Simulation summary

At the r2SCAN level, ScNi2Cu4 in I4/mmm, no. 139 shows a ΔHf of -0.13 eV per atom.
According to r2SCAN, W2Fe3Pt4 in C2/m, no. 12 has a computed bandgap of 0.00 eV.